Simulation summary

Calculations on a polar o-phase (Pca21) ZrO2 (100) film with 8 layers of metal ions and vacuum on both sides (polar c axis, bare surfaces) with r2SCAN+rVV10 (remark: not checked against measurements) yield a mid-film polar off-centering as a proportion of bulk, measured along the bulk off-centering direction of 87 %, an in-plane cation–anion polar displacement magnitude δ_∥ at the film center of 0.252 Å and a magnitude of the out-of-plane cation–anion polar displacement at the film center of 0.000 Å.
With HSE06+rVV10 on r2SCAN+rVV10 geometries, we obtain for single Sc atom on freestanding 1H-WSe2 monolayer with an Se divacancy formed by removing the top and bottom Se atoms of one column (adsorption geometry, 79-atom sheet under periodic boundary conditions) an energy of the highest occupied state referenced to the atom-side vacuum level of -4.75 eV and a LUMO level, with the atom-side vacuum level as zero of -3.60 eV.
With DD-RSH-CAM, we obtain for the point defect Mo_i in CuAu-ordered Ga0.5Al0.5As in P-4m2 (ordered phase of the alloy) a closest molybdenum–aluminum distance, charge state +2 of 2.64 Å, a closest molybdenum–gallium distance, charge state +1 of 2.61 Å and a closest molybdenum–gallium distance, charge state 0 of 2.54 Å.
Calculations on an In atom (neighbours O at 2.01, 2.05, 2.09 and 2.10 Å; nearest metal In at 3.22 Å; 2.15 Å from the defect) at an O vacancy (charge +2; the missing O was bonded to 2 In and 1 Ga; nearest metals In at 2.1 Å, In at 2.3 Å, Ga at 2.7 Å, Ga at 3.3 Å and Ga at 3.9 Å) in amorphous InGaZnO4 of low density (4.75 g/cm³) with r2SCAN ΔSCF (remark: not checked against measurements; a learned potential made the glass; without the cell's charged background, about 0.2 eV higher per unit of positive charge) yield an In 3d chemical shift in binding energy, referenced to the average of all In sites in the defect-free film of 0.29 eV.
Calculations on the reaction O-H* + MoO2Cl2 → O-MoO2Cl* + HCl (first ligand exchange) on hydroxylated (0001) surface of hexagonal La2O3 with 10.0 OH groups per nm² (A = 1.20 nm² per surface cell) with r2SCAN+rVV10 (remark: not checked against measurements) yield an E(separated products) − E(separated reactants) of -1.41 eV, an overall reaction energy at the best site found, separated reactants to separated products of -1.69 eV, a reaction energy ΔE, separated reactants → adsorbed products (before desorption) of -1.71 eV and a desorption energy of the volatile product of 0.30 eV.
With DFT (r2SCAN), we obtain for the point defect Ta_Ga in gallium nitride a closest tantalum–nitrogen distance, charge state +2 of 1.96 Å, a Ta dopant offset from the lattice site at q = +2 of 0.04 Å, a closest tantalum–nitrogen distance, charge state +1 of 1.96 Å and a Ta dopant offset from the lattice site at q = +1 of 0.10 Å.
With HSE06-D3(BJ)//r2SCAN+rVV10 with a ωB97M-V cluster correction, we obtain for the etch step (*Ge)GeI3 → *GeI + GeI2(g) (GeI2 leaving) on Ge(111) with a single hydrogen atom chemisorbed on each first-layer germanium atom (simulation cell of 1.25 nm²) (remark: r2SCAN+rVV10 missed its lab check on barriers) an E_a of 1.08 eV, an E_a,rev (from adsorbed products) of 0.82 eV and an overall reaction barrier, taken as the greatest climb from any state to a later one on the energy profile including desorption of 1.08 eV.
Calculations on Y on Si's site in β-Si3N4 in P63/m (charge +1, spin 1, about Cs symmetry) with PBEsol on HSE06 geometries (remark: such values missed their lab check; not corrected for spin contamination) yield an electron spin dipole-dipole part of the fine-structure parameter D of 25023 MHz and an absolute value of the rhombic ZFS parameter E (spin-spin part) of 158 MHz.
With PBEsol + non-self-consistent spin-orbit coupling on rescaled r2SCAN geometries, we obtain for a freestanding [110]-oriented nanowire, 1.69 nm in diameter, of iridium in Fm-3m (43 atoms per unit cell, T = 300 K, transport along the wire axis) (remark: not checked against measurements; the k-mesh may miscount a channel) a ballistic conductance of 37.5 G₀, a ballistic conductance per unit cross-sectional area of 1.30 ×10¹⁵ S/m², an area-normalized ballistic conductance relative to bulk of 0.669 and a conductivity relative to bulk at the same constant relaxation time of 0.386.
With B2GP-PLYP-D3(BJ)//ωB97X-D3(BJ), we obtain for the reaction AlH(OH)2(g) → AlH(OH)(g) + OH(g) (remark: not checked against measurements) a 0 K bond dissociation energy of 5.52 eV.
With rev-vdW-DF2, we obtain for CH on NiSi(111) with mixed Ni/Si termination (in-plane cell area 1.16 nm²) (remark: the surface itself rearranges) a φ (coverage 6.9 nm⁻²) of 3.98 eV, a q_Bader per adsorbate (average, 6.9 nm⁻²) of -1.71 e, a φ (coverage 10.4 nm⁻²) of 3.97 eV, a q_Bader per adsorbate (average, 10.4 nm⁻²) of -1.70 e, a φ (coverage 11.2 nm⁻²) of 4.04 eV and a q_Bader per adsorbate (average, 11.2 nm⁻²) of -1.67 e.
With ωB97X-D3(BJ), we obtain for gaseous YOCl⁻ (doublet, anion of: chlorooxoyttrium) a harmonic frequency ω_1 (of 3 modes, lowest first) of 137 1/cm, a harmonic frequency ω_2 (of 3 modes, lowest first) of 291 1/cm and a harmonic frequency ω_3 (of 3 modes, lowest first) of 812 1/cm.